Calculated properties

Compound	Method	Remark	Result
Ge with 25% Si, doped with 10^20.37 cm⁻³ In, grown at 425 °C	HSE (25% exact exchange in Si, 33% in Ge)	-	acceptor binding energy 0.0487 eV
CuI with Li impurities at 10^15.1 cm⁻³, grown at 200 °C under conditions corresponding to 1 on a scale from anion-poor (0) to anion-rich (1)	HSE (33% exact exchange) with PBEsol spin-orbit shift	-	acceptor binding energy 0.150 eV
MoSe2 with Nb impurities at 10^20.6 cm⁻³, grown at 1100 °C under conditions corresponding to 0.8 on a scale from anion-poor (0) to anion-rich (1)	HSE06 with charged-cell correction	-	acceptor binding energy 0.151 eV
Cu2O with N impurities at 10^17 cm⁻³, grown at 630 °C under conditions corresponding to 0 on a scale from anion-poor (0) to anion-rich (1)	VASP (PBEsol)	-	acceptor binding energy 0.145 eV; log₁₀ of the concentration of compensating charges in cm⁻³ 13.56
nitrogen-doped GeO2 with a dopant concentration of 10^16 cm⁻³, annealed at 1000 °C after growth at 1300 °C, an anion share of 1 and a hydrogen partial pressure of 10^0 bar	VASP (PBEsol with hybrid band edges)	hydrogen from H2 or its compound with the anion, whichever gives it the lower chemical potential	acceptor binding energy 2.67 eV
cubic GaN doped with magnesium to a concentration of 10^15.7 cm⁻³ and annealed at 800 °C after growth at 800 °C, anion share 1 and a hydrogen pressure of 10^−1 bar	HSE (33% exact exchange)	hydrogen from H2 or its compound with the anion, whichever gives it the lower chemical potential	acceptor binding energy 0.351 eV
GaAs with 40% GaP, doped with 10^17.9 cm⁻³ Be and 10^20.5 cm⁻³ Sb, grown at 1000 °C with anion share 0.5	HSE (33% exact exchange) with charged-cell correction	-	acceptor binding energy 0.0280 eV
magnesium-doped AlN containing 2 mol% GaN, with a dopant concentration of 10^15.5 cm⁻³, after growth in 10^0 bar of hydrogen at 1275 °C and anion share 1 followed by annealing at 1275 °C	VASP (PBEsol with hybrid band edges)	hydrogen from H2 or its compound with the anion, whichever gives it the lower chemical potential	acceptor binding energy 1.20 eV
GaN–AlN mixed crystal with 22% AlN and Mg impurities at a density of 10^15.5 cm⁻³ (growth conditions: 880 °C, anion share 1)	VASP (PBEsol with hybrid band edges)	-	acceptor binding energy 0.681 eV
CuBr with Na impurities at 10^16 cm⁻³, grown at 190 °C under conditions corresponding to 0.74 on a scale from anion-poor (0) to anion-rich (1)	HSE (33% exact exchange) with PBEsol spin-orbit shift	-	acceptor binding energy 0.238 eV
CuScO2 doped to 10^20.7 cm⁻³ with zinc, grown at 1100 °C in 10^0 bar of hydrogen with anion and copper shares of 1 and 0.5 respectively, and subsequently annealed at 400 °C	VASP (PBEsol with hybrid band edges)	hydrogen from H2 or its compound with the anion, whichever gives it the lower chemical potential	acceptor binding energy 0.256 eV
AlN, doped with 10^16.2 cm⁻³ Mg, grown at 1250 °C with anion share 1 and 10^0 bar of hydrogen, annealed at 850 °C	VASP (PBEsol with hybrid band edges)	hydrogen from H2 or its compound with the anion, whichever gives it the lower chemical potential	acceptor binding energy 1.22 eV
GaAs, doped with 10^18.2 cm⁻³ Be, grown at 600 °C with anion share 0.35	HSE (33% exact exchange) with PBEsol spin-orbit shift	-	acceptor binding energy 0.0205 eV
ZnTe:Li,Al ([Li] = 10^20.4 cm⁻³, [Al] = 10^20.2 cm⁻³) grown at 1000 °C with anion share 0.95	HSE (33% exact exchange) with Kumagai-Oba correction	-	acceptor binding energy 0.0447 eV
lithium-doped ZnO with a dopant concentration of 10^15.1 cm⁻³, annealed at 1100 °C after growth at 1100 °C, an anion share of 0.81 and a hydrogen partial pressure of 10^0 bar	HSE (33% exact exchange) with charged-cell correction	hydrogen from H2 or its compound with the anion, whichever gives it the lower chemical potential	acceptor binding energy 0.499 eV
GaSb, doped with 10^20.27 cm⁻³ Be, grown at 700 °C with anion share 0.82	HSE (33% exact exchange) with PBEsol spin-orbit shift	-	acceptor binding energy 0.0107 eV
SnS with Na impurities at 10^18.75 cm⁻³, grown at 350 °C under conditions corresponding to 1 on a scale from anion-poor (0) to anion-rich (1)	HSE (33% exact exchange)	-	acceptor binding energy 0.00140 eV
(Li, Ag)-codoped CuGaSe2 (10^18.5 and 10^20.7 cm⁻³, respectively) annealed at 350 °C following growth at 350 °C with anion share 1, copper share 0.6 and a hydrogen partial pressure of 10^−2 bar	our DFT code (r2SCAN)	-	acceptor binding energy 0.0408 eV
magnesium-doped AlN containing 4 mol% GaN, with a dopant concentration of 10^15.5 cm⁻³, after growth in 10^0 bar of hydrogen at 1100 °C and anion share 1 followed by annealing at 1000 °C	VASP (PBEsol with hybrid band edges)	hydrogen from H2 or its compound with the anion, whichever gives it the lower chemical potential	acceptor binding energy 1.19 eV
GaAs with Be impurities at 10^19.35 cm⁻³, grown at 600 °C under conditions corresponding to 0.7 on a scale from anion-poor (0) to anion-rich (1)	HSE (33% exact exchange) with PBEsol spin-orbit shift	-	acceptor binding energy 0.0205 eV
CuAlS2 with 10^15 zinc dopant atoms per cubic centimetre, synthesized at 500 °C with the anion share set to 1 and the copper share to 1	HSE (33% exact exchange)	-	acceptor binding energy 0.292 eV
SiGe grown at 400 °C with 25% Ge and Ga doping of 10^20.11 cm⁻³	HSE (25% exact exchange in Si, 33% in Ge)	-	acceptor binding energy 0.0410 eV
zinc-doped InAs containing 47 mol% GaAs, with a dopant concentration of 10^19.3 cm⁻³, after growth in 10^−1 bar of hydrogen at 600 °C and anion share 0.9 followed by annealing at 400 °C	HSE (33% exact exchange) with PBEsol spin-orbit shift	-	acceptor binding energy 0.0198 eV
WS2 with Nb impurities at 10^19.9 cm⁻³, grown at 900 °C under conditions corresponding to 0 on a scale from anion-poor (0) to anion-rich (1)	HSE06 with charged-cell correction	-	acceptor binding energy 0.177 eV
tantalum-doped WS2 containing 5 mol% MoS2, with a dopant concentration of 10^20.6 cm⁻³, after growth in 10^−4 bar of hydrogen at 1100 °C and anion share 0.7 followed by annealing at 675 °C	HSE06 with charged-cell correction	hydrogen from H2 or its compound with the anion, whichever gives it the lower chemical potential	acceptor binding energy 0.188 eV
GaP, doped with 10^16.7 cm⁻³ Sn, grown at 1000 °C with anion share 0.4	our DFT code (r2SCAN)	-	acceptor binding energy 0.282 eV; log₁₀ of the concentration of compensating charges in cm⁻³ 16.69; supersaturation Δμ -0.543 eV
Si:B (N_B = 10^18.5 cm⁻³, T_growth = 1200 °C)	HSE (25% exact exchange in Si, 33% in Ge)	-	acceptor binding energy 0.0283 eV
4H-SiC with aluminum doping of 10^18.3 cm⁻³ for a growth temperature of 1800 °C and an anion share of 1	HSE06 with charged-cell correction	-	acceptor binding energy 0.213 eV
aluminum-doped GeO2 containing 45 mol% SnO2, with a dopant concentration of 10^15.6 cm⁻³, after growth in 10^0 bar of hydrogen at 700 °C and anion share 1 followed by annealing at 700 °C	HSE with 33% exact exchange	hydrogen from H2 or its compound with the anion, whichever gives it the lower chemical potential	acceptor binding energy 0.915 eV
carbon-doped GaP with a dopant concentration of 10^18.1 cm⁻³, annealed at 500 °C after growth at 1000 °C, an anion share of 0 and a hydrogen pressure of 10^−2 bar	HSE (33% exact exchange) defect calculations	-	acceptor binding energy 0.0393 eV
ZnTe:Cu,Cl ([Cu] = 10^20.6 cm⁻³, [Cl] = 10^16 cm⁻³) grown at 1000 °C with anion share 1	HSE (33% exact exchange) with Kumagai-Oba correction	-	acceptor binding energy 0.0978 eV
SnO2 doped with gallium (10^16.3 atoms/cm³) and bismuth (10^16 atoms/cm³) and grown in 10^0 bar of hydrogen at 600 °C and anion share 1	VASP (PBEsol)	hydrogen from H2 or its compound with the anion, whichever gives it the lower chemical potential	acceptor binding energy 0.147 eV